First-principles data

At the DFT (PBEsol) level, the HfWO4 (0 1 0) surface (space group Cmmm) (6.9 Å thin film) shows a DOS within ~0.2 eV of EF of 0.713 states/eV per atom.
At the DFT (PBEsol) level, a film with its surfaces parallel to the (100) planes of ZrTiO4 (zirconium titanate) (~8 Å thick) shows an EA of 3.94 eV.
According to r2SCAN meta-GGA, a neutral N interstitial in Zr3CN2 (space group P-1) (24-atom cell) has a DOS within ~0.4 eV of EF of 0.258 states/eV per atom.
According to DFT (PBEsol), the Hg2ZnSTe2 (0 1 0) surface (space group Imm2) (4.4 Å thin film) has a nearest-neighbor distance averaged over all atoms of 2.529 Å, a slab thickness d between the centres of the outermost atoms of 4.107 Å and a minimum atomic pair distance r_min of 2.370 Å.